formula, system, theory, remark, longitudinal sound speed along c at open circuit [km/s]
"Mg and W co-doped wurtzite GaN (12.5% and 4.17% of cation sites, respectively)", "zero external stress, random alloy modelled by one Ga40Mg6W2N48 SQS", r2SCAN+rVV10, not checked against measurements, 7.52
"Na and Y co-doped wurtzite ZnO (16.7% and 16.7% of cation sites, respectively)", "zero external stress, random alloy modelled by one Zn32Na8Y8O48 SQS", LDA, not checked against measurements, 5.56